Simulation summary

[rev-vdW-DF2] transition state of carbon in-diffusion at the (100) surface of palladium, θ_C = 1.6 atoms/nm², between the lowest energy minima in the depth ranges 0–2.15 Å and 2.15–4.3 Å: height of C above the clean surface's top atoms = -2.44 Å, distance from C to the nearest Pd = 1.86 Å, Bader charge of C = -0.22 e
[rev-vdW-DF2] one C atom filling a monovacancy 4.4 Å beneath the W(110) surface, C does not stay on-site when relaxed: height of C above the clean surface's top atoms = -4.45 Å, displacement of C from the lattice site = 1.29 Å, distance from C to the nearest W = 2.13 Å, Bader charge of C = -1.30 e, largest displacement of a host atom = 0.26 Å
[rev-vdW-DF2] C in place of one Ru atom 3.0 Å below the Ru(10-10) surface, C relaxes off the site: height of C above the clean surface's top atoms = -3.69 Å, displacement of C from the lattice site = 1.65 Å, distance from C to the nearest Ru = 1.96 Å, Bader charge of C = -0.67 e, largest displacement of a host atom = 0.10 Å
[rev-vdW-DF2] carbon incorporated at one Al lattice site 4.7 Å beneath the Al-terminated (001) surface of CuAl2 (θ), C does not stay on-site when relaxed: height of C above the clean surface's top atoms = -5.93 Å, displacement of C from the lattice site = 1.38 Å, distance from C to the nearest Al = 2.00 Å, distance from C to the nearest Cu = 2.31 Å, Bader charge of C = -2.41 e, largest displacement of a host atom = 0.51 Å
[rev-vdW-DF2] the transition state for diffusion of C into the Al/Co-terminated CoAl(110) surface, 1.5 C atoms/nm², between its most stable site up to 2.15 Å deep and that 2.15 to 4.3 Å deep: height of C above the clean surface's top atoms = -2.57 Å, distance from C to the nearest Co = 1.75 Å, distance from C to the nearest Al = 1.94 Å, Bader charge of C = -1.64 e
[rev-vdW-DF2] interstitial C in the Ir(111) subsurface, C coverage of 1.7 atoms/nm², most favorable site at most 2.15 Å beneath the surface: height of C above the clean surface's top atoms = -0.86 Å, distance from C to the nearest Ir = 2.02 Å, Bader charge of C = -0.55 e
[rev-vdW-DF2] C in place of one N atom 4.3 Å below the TiN(100) surface: height of C above the clean surface's top atoms = -4.28 Å, displacement of C from the lattice site = 0.02 Å, distance from C to the nearest Ti = 2.08 Å, Bader charge of C = -1.78 e, largest displacement of a host atom = 0.02 Å
[rev-vdW-DF2] atomic carbon occupying a subsurface interstice of aluminum/rhodium-terminated RhAl(110), C coverage of 1.3 atoms/nm², most favorable site at most 2.15 Å beneath the surface: height of C above the clean surface's top atoms = -0.81 Å, distance from C to the nearest Al = 1.98 Å, distance from C to the nearest Rh = 2.04 Å, Bader charge of C = -1.34 e
[rev-vdW-DF2] interstitial carbon just below the silicon-terminated (011) surface of PtSi, axes b < a < c, 1.3 C atoms/nm², most stable site 2.37 to 4.73 Å deep: height of C above the clean surface's top atoms = -4.66 Å, distance from C to the nearest Si = 1.83 Å, distance from C to the nearest Pt = 2.06 Å, Bader charge of C = -1.98 e
[rev-vdW-DF2] interstitial carbon just below the silicon-terminated (111) surface of NiSi2, 2.0 C atoms/nm², lowest-energy site 2.58–5.16 Å below the surface (remark: a whole plane shifted sideways, so it may depend on the slab's size): height of C above the clean surface's top atoms = -4.61 Å, distance from C to the nearest Si = 1.80 Å, distance from C to the nearest Ni = 1.90 Å, Bader charge of C = -2.16 e
[rev-vdW-DF2] subsurface interstitial C under the Co/Si-terminated CoSi(100) surface, 1.3 C atoms/nm², most stable site 2.15 to 4.3 Å deep: height of C above the clean surface's top atoms = -3.53 Å, distance from C to the nearest Si = 1.78 Å, distance from C to the nearest Co = 1.83 Å, Bader charge of C = -1.71 e
[rev-vdW-DF2] the transition state for diffusion of C into the Si-terminated Mo3Si(110) surface, 1.5 C atoms/nm², between its most stable site on the surface and that up to 2.15 Å deep: height of C above the clean surface's top atoms = -0.04 Å, distance from C to the nearest Si = 1.81 Å, distance from C to the nearest Mo = 1.96 Å, Bader charge of C = -1.51 e